DFT results

Within r²SCAN with a full core hole, an O atom (neighbours Zn at 1.89 Å (which has 4 O), Zn at 2.00 Å (4 O), Zn at 2.02 Å (4 O), In at 2.23 Å (6 O)) in a-InGaZnO₄ model prepared by cooling at 270 K/ps (no defects, quench #1, broadening = 1 eV, energy calibrated to expt. ZnO peak) (remark: not checked against measurements; a learned potential made the glass) is found to have an absolute height of the 1st of 3 peaks in the oxygen K-edge absorption spectrum of 1.08 Mb, a σ_abs at O K-edge peak 2 of 3 of 0.67 Mb and an O K-edge NEXAFS cross section at the 3rd of 3 maxima of 0.40 Mb.